{"formula": "tetragonal intermetallic Mg4PtCu", "sg": "I422", "xc": "PET-OMat-S (machine-learned potential)", "formation energy [eV per atom]": -0.41}